## VNb5Sn2 (P-4m2), +0.8% biaxial strain in the (100) plane
r²SCAN results
average volume per atom: 18.2 Å3/atom

## ScAgTiSe₄ (Imma), on the lattice of ScAgZrSe4
PBE0 results
theoretical minimum direct band gap: 1.318 eV